Computed values

With r2SCAN with half a core hole, we obtain for a hydroxyl's O at interstitial H (charge +1) in amorphous InGaZnO4 (cooled at 3 K/ps) (remark: such values missed their lab check; a learned potential made the glass; some sites include a lasting rearrangement of the glass) an O K-edge absorption centroid shift relative to the same atom without the defect, averaged over the 4 sites coordinated by 1 In and 1 Ga of 1.76 eV, an O K-edge XANES centre-of-gravity shift relative to the defect-free host at the same atom, averaged over the 3 sites coordinated by 1 In, 1 Ga and 1 Zn of 1.24 eV, an O K-edge absorption centroid shift relative to the same atom without the defect, averaged over the 3 sites coordinated by 1 In and 1 Zn of 1.22 eV and an O K-edge absorption centroid shift relative to the same atom without the defect, averaged over the 4 sites coordinated by 1 In and 2 Zn of 1.34 eV.